orthorhombic CrNb2CN2 (space group Immm, no. 71) was studied in PET-OMat-S (machine-learned potential), where its bulk modulus equals 240 GPa.
orthorhombic Ga3AlP3N (space group Pmm2, no. 25) was studied in PET-OMat-S (machine-learned potential), where its volume equals 17.9 Å³/atom.